Calculated properties

With LAK on r2SCAN geometries, we obtain for an O atom (bonded to 2 In and 1 Zn; 3.48 Å from the defect) at interstitial H (charge -1; as a hydroxyl; nearest metals Zn at 2.4 Å, In at 2.5 Å, In at 2.5 Å, In at 2.6 Å and Ga at 2.9 Å) in low-density amorphous InGaZnO4 (5.53 g/cm³) (remark: such values missed their lab check; a learned potential made the glass; it may ionize in a larger cell; metals trap two of the electrons, and in HSE06 such forms are almost never as stable as charge +1) a C_Q (e²qQ/h) of ¹⁷O of 4.72 MHz.